Computed values

[PBEsol+DMFT] GaMnCu₂Se₄ [I4̄2m], Ga-site Zn, site fraction 1/4: maximum long-time d-shell magnetic moment in the paramagnetic phase = 4.214 μB, max. instantaneous d moment = 4.293 μB
[r2SCAN meta-GGA] Al₈Nb₃ [C2/m]: density of states N(E) averaged over approximately E_F ± 0.4 eV = 0.374 states/eV per atom
[LAK] VNICl3, S substituting for Cl (site 3 of 3) in a sheet, 16.7% S (remark: doubtful): vacuum work function = 6.70 eV
[PBEsol+DMFT] Co₂Cr₂V₃Nb [I4mm]: computed bandgap = 0.00 eV
[BEEF-vdW] Ta₃Si [P1]: density of states N(E) averaged over approximately E_F ± 0.4 eV = 0.660 states/eV per atom
[r2SCAN meta-GGA] Co₇Rh [P6̄m2], Co-site Al (site 1 of 3), site fraction 1/21: density of states N(E) averaged over approximately E_F ± 0.4 eV = 0.832 states/eV per atom, DOS spin polarization near E_F = -60.65 %, total spin magnetic moment of the cell = 36.76 μB, maximum site-projected spin moment = 1.852 μB
[DFT (PBEsol)] SrMgZn [P-6m2], (11-20) surface, 4.8 Å film: surface formation energy = 0.63 J/m^2
[SevenNet-0 (machine-learned potential)] Zr₃B₄ [Immm]: Hill shear modulus = 72.71 GPa, E_VRH = 192.1 GPa, Poisson's ratio (Voigt–Reuss–Hill average) = 0.321, longitudinal wave velocity of the polycrystalline aggregate = 6.717 km s⁻¹, speed of sound (shear waves, polycrystal) = 3.449 km s⁻¹, Debye temperature Θ_D from the average sound velocity = 498.2 K
[DFT (PBEsol)] SrRh2As2 [P21/c]: Debye temperature Θ_D from the average sound velocity = 275.9 K
[r2SCAN meta-GGA] Ga₄Pt₂RhBa [R3̄m], Rh-site Cu, site fraction 1/4: density of states N(E) averaged over approximately E_F ± 0.4 eV = 0.355 states/eV per atom
[r2SCAN meta-GGA] SnLaMg [P4/nmm], (100) face, thickness t = 9.2 Å: density of states N(E) averaged over approximately E_F ± 0.2 eV = 0.734 states/eV per atom
[r2SCAN meta-GGA] NiAl6 [R-3], (10-10) surface, 10.5 Å film: vacuum work function = 4.18 eV
[HSE06 hybrid DFT] RhTa₈, (110)-oriented film, thickness t ≈ 14 Å: vacuum work function = 4.94 eV
[SevenNet-l3i5+D3(BJ) (machine-learned potential)] NaH₃O₂ [Pbca], neutral missing Na atom, 48-atom supercell, referenced to the pure elements: energy of formation = 3.91 eV
[PET-OMat-S (machine-learned potential)] NiCo₄Fe [P3m1] (remark: without LO-TO splitting): maximum zone-center phonon frequency (no LO-TO splitting) = 274 cm^-1
[PET-OMat-S (machine-learned potential)] FeMn₂As [F4̄3m]: lowest ω_opt(Γ) (< 0 if imaginary) = 206.8 cm^-1
[r2SCAN meta-GGA] Al₃Mg₂B₁₀ [P6/mmm], Al-site Ga (site 1 of 2), dopant: Ga, 8.33%: lattice parameter along the a axis = 3.025 Å, lattice constant c = 16.72 Å, average nearest-neighbor distance at the 12-coordinate dopant site = 2.370 Å, ΔV/V (per-atom volumes) = 0.481 %
[DFT (PBEsol)] Ag₄Cu [Immm]: computed bandgap = 0.00 eV
[SevenNet-0+D3(BJ) (machine-learned potential)] Cs2BaCd2Se4 [C2/m], (010) surface, 6.7 Å film: surface formation energy = 0.50 J/m^2
[DFT (PBEsol)] Y4BiAs2Se [P2/m], neutral Se-on-As antisite (site 2 of 2), 32-atom cell, from the pure elements: energy of formation = -0.47 eV
[PET-MAD-S 1.6 (machine-learned potential)] PtIrZr₄ [P4/mcc]: C44 = 29.34 GPa, Poisson's ratio (Voigt–Reuss–Hill average) = 0.386, longitudinal wave velocity of the polycrystalline aggregate = 4.063 km s⁻¹, speed of sound (shear waves, polycrystal) = 1.754 km s⁻¹, Debye temperature Θ_D from the average sound velocity = 216.3 K
[DFT (PBEsol)] CoTa₂ [I4/mcm], Co-site Ir, site fraction 1/8: density of states N(E) averaged over approximately E_F ± 0.4 eV = 0.906 states/eV per atom
[HISS] AlNi₄Ge [Pmc2₁], Al-site In, site fraction 1/4: density of states N(E) averaged over approximately E_F ± 0.4 eV = 0.253 states/eV per atom
[HSE12] AlGaBaTe₄ [P4/nbm], (100) face, thickness t = 8.4 Å: computed E_g^dir = 2.788 eV
[r2SCAN meta-GGA] GaCuSrN [P4/nmm], (100) face, thickness t = 15.0 Å: computed bandgap = 0.00 eV
[PET-MAD-S 1.6 (machine-learned potential)] SnLa₃Sb₂ [Immm]: V/N = 35.3 Å3/atom
[DFT (PBEsol)] CrCo2Ge [Fm-3m], neutral Cr vacancy, 32-atom cell: density of states N(E) averaged over approximately E_F ± 0.4 eV = 0.832 states/eV per atom, DOS spin polarization near E_F = 74.32 %, total spin magnetic moment of the cell = 26.01 μB, maximum site-projected spin moment = 1.875 μB
[HSE06 hybrid DFT] AuScBa [P4/nmm], (101) face, thickness t = 12.1 Å: density of states N(E) averaged over approximately E_F ± 0.2 eV = 1.032 states/eV per atom
[r2SCAN+SOC] Zn₅Pd₄Zr [P4/mmm]: density of states N(E) averaged over approximately E_F ± 0.4 eV = 0.407 states/eV per atom
[PET-OMat-S (machine-learned potential)] TiCo2Al2 [I4mm]: bulk elastic modulus = 149 GPa
[HISS] Ga₉La₃Mg₂ [C2/m]: density of states N(E) averaged over approximately E_F ± 0.4 eV = 0.285 states/eV per atom
[BLYP] orthorhombic CuSrO₂, Cu-site Ru, site fraction 1/8: density of states N(E) averaged over approximately E_F ± 0.4 eV = 0.244 states/eV per atom, maximum site-projected spin moment = 2.005 μB